According to r²SCAN+rVV10, antimony selenobromide (101) (space group Pnma, no. 62) has a valence band maximum below the vacuum level of 6.02 eV. According to r²SCANh, hexagonal lanthanum oxide (space group P3̄m1, no. 164) has a calculated electronic band gap of 5.04 eV. Experiment gives La2O3 (P-3m1) a band gap of 6.0 eV (indirect, approximate). According to linear response in PBEsol, Ti₅Ge₃ (space group P6₃/mcm, no. 193) has an electron-phonon coupling constant of 0.24. According to r²SCAN+U+rVV10, 2H-YCuO₂ (space group P6₃/mmc, no. 194) has a net magnetic moment μ of 0.00 Bohr magnetons per atom.